First-principles data

| formula | space group | case | functional | result |
|---|---|---|---|---|
| trigonal In3P2Sb | P3m1 | sulfur at the antimony position, 1 of 4 replaced | r²SCAN | a 4.311 Å; cell parameter along the c axis 10.55 Å; average distance from the dopant site to its 4 nearest neighbors 2.672 Å; volume change per atom -1.563 % |
| CdI2-type hafnium(IV) sulfide | - | - | r2SCAN+D3(BJ) | directionally averaged hole effective mass (harmonic mean) 0.784 mₑ |
| monoclinic HfSe4Sn | P2/m | two-dimensional crystal, 3 layers thick | rev-vdW-DF2 | electronic DOS in a window of about ±0.2 eV centered on the Fermi energy 0.279 states/eV per atom |
| monoclinic Al3GaMg2O8 | C2/m | neutral vacant aluminum site (4-fold site), 28-atom supercell | PBE | theoretical widest band gap in the vicinity of the Fermi level 3.011 eV; theoretical HOMO-LUMO gap 0.000 eV |